* Ni3PtO (#221): DFT (r2SCAN) bulk modulus 168 GPa